Simulation summary

Compound	System	Theory	Remark	Average segregation energy per antisite atom relative to a substitutional site in bulk CoSi₂ (negative if bound) [eV]
Co substituting for Si at the asymmetric 61.9° grain boundary (1 -5 5)/(-7 -1 1) (Σ17) in fluorite CoSi2	most favorable arrangement found at an antisite density of 3.96 nm⁻²	DFT-r2SCAN	not checked against measurements; may depend on the cell's size	-1.35